Simulation summary

a parallel bilayer of WSe2 in AbA BcB stacking (at +4% biaxial strain, sites lettered from the bottom, anions in capitals) was studied in DFT-LDA (remark: not checked against measurements), where its valence band maximum relative to the vacuum above equals -5.029 eV and its conduction band minimum relative to the vacuum above equals -4.376 eV.
the third transition state in the aqueous oxidation of the Si-Si bond of SiF-Si across the dimer of a nine-atom cage cut from Si(100) and capped with H (a cluster model of silicon) by HO2⁻ (3 further explicit waters, etchant at 1 mol/L, multistep oxidation; at this point: Si-O forms, O-O breaks and 2 H transfers) was studied in ωB97M-V/SMD//B3LYP-D4, where its Si-Si Wiberg bond order (bond to the leaving group) equals 0.03, its intrinsic atomic orbital charge on the central Si equals 1.12 e and its intrinsic atomic orbital charge on the leaving Si equals -0.34 e.
Within r2SCAN+rVV10, polar orthorhombic (Pca21) HfO2 ((011) film at -3% biaxial strain, uniform polarization reversal through the tetragonal structure) (remark: not checked against measurements) is found to have a switching barrier of 68.3 meV per formula unit, a spontaneous polarization (half the charge switched along c) of 59.9 μC/cm² and a spontaneous polarization (normal to the film) of 43.6 μC/cm².
Within r2SCAN meta-GGA, SiGe (F-43m) with 6.25% of the Ge atoms replaced by N (1.5×10²¹ cm⁻³) (ordered alloy, periodic array of neutral dopants, at the undoped r2SCAN lattice, site symmetry 3m, no spin-orbit coupling) (remark: not checked against measurements; another form is close in energy, and other methods may prefer it; other states lie between the host-like edges) is found to have a computed gap between the doped cell's filled and empty bands (at the sampled k-points) of 0.155 eV.
Within r2SCAN on r2SCAN+rVV10 geometries, a substrate-free Hf0.5Zr0.5O2 film 5 cation layers thick, cut parallel to the (110) plane of the tetragonal P42/nmc crystal (indexed on a 3.6 × 3.6 × 5.2 Å cell, Hf and Zr in alternate planes, bare) (remark: not checked against measurements) is found to have an energy of the crystal that it was cut from relative to the bulk monoclinic (P21/c) phase of 114.1 meV per cation.
the gas-phase reaction Sb(OtBu)3 + NH3 → Sb(NH2)(OtBu)2 + tBuOH was studied in transition-state theory on ωB97M-V//PBE0-D3(BJ) (remark: not checked against measurements; the barrier from the reactants' complex may be much higher), where its log10 of the rate per molecule in s⁻¹ under 100 Pa of the co-reactant (200 °C) equals -4.5, its log10 of the rate per molecule in s⁻¹ under 100 Pa of the co-reactant (300 °C) equals -3.3 and its log10 of the rate per molecule in s⁻¹ under 100 Pa of the co-reactant (400 °C) equals -2.5.
SiHCl adsorbed on Si-terminated ZrSi2(021) (axes c < a < b) was studied in optB88-vdW//rev-vdW-DF2 (remark: the same calculation in rev-vdW-DF2 missed its lab check; some starts fell apart, so it may be short-lived), where its formation energy (against SiH4(g), HCl(g) and H2(g)) equals -1.61 eV.
Within ωB97M-V/SMD//B3LYP-D4, the third transition state in the aqueous cleavage of the Si-O bond of Si(OH)3-OHf(OH)3 (a cluster model of a silicate of Hf) by HF (3 further explicit waters, etchant at 1 mol/L, associative path; at this point: Si-O breaks) is found to have a Si-O Wiberg bond order (bond to the leaving group) of 0.12, an intrinsic atomic orbital charge on the central Si of 1.97 e and an intrinsic atomic orbital charge on the leaving O of -0.87 e.
Within rev-vdW-DF2, Ni/Si-terminated NiSi(010) with one Ni atom 1.6 Å below the surface replaced by O (axes b < a < c, O relaxes off the site) (remark: this method missed its lab check on pure metals) is found to have a substitution energy (O taken from gaseous H2O minus H2, Ni returned to ferromagnetic solid Ni) of 0.17 eV and a segregation energy (from the like site 5.0 Å deep, negative if this site is favored) of -2.00 eV.
aqueous [Ta(C4H4O5)(OH)3(H2O)] (distorted octahedral, singlet, ligand bound by 1 alcohol O and 1 carboxyl O, protonated at carboxyl O; ligand, in any protonation state: L-malate) was studied in B3LYP-D4/C-PCM with no outer waters, where its bond length from Ta to the ligand's alcohol O equals 1.953 Å, its bond length from Ta to the ligand's carboxyl O equals 2.121 Å, its shortest bond length from Ta to hydroxide equals 1.914 Å, its longest bond length from Ta to hydroxide equals 1.934 Å and its bond length from Ta to water equals 2.292 Å.
Within HSE06 ΔSCF on r2SCAN+rVV10 geometries, a C atom (in C3H7Cl2Si; bonded to 3 H and C) of reacted Si(nPr)Cl3 (split into C3H7Cl2Si (on O and Zr) and Cl (on Zr)) on hydroxylated monoclinic ZrO2 (-111) facet with 4.5 μ-OH groups per nm² (coverage 0.75 per nm²) (remark: its lab check passed, but had no case like this; other products may be lower) is found to have a core-level C 1s binding energy (from the vacuum level of the adsorbate-free surface, calibrated to one measured line) of 289.21 eV.
Within r2SCAN meta-GGA, an In atom (bonded to 5 O; 3.30 Å from the defect) at interstitial H (charge -1; as H on metal; nearest metals Zn at 1.7 Å, Zn at 1.7 Å, In at 2.5 Å, Ga at 3.0 Å and Zn at 3.2 Å) in amorphous InGaZnO_x (In/Ga/Zn molar ratio 2/1/1) (remark: not checked against measurements; a learned potential made the glass; usually not the lowest form at this charge; without the cell's charged background, about 0.2 eV higher per unit of positive charge; with the core hole its sign may differ) is found to have an initial-state In 1s binding-energy shift (relative to its element's mean in the defect-free film) of 0.00 eV and an initial-state In 1s binding-energy shift (relative to the same atom without the defect) of 0.03 eV.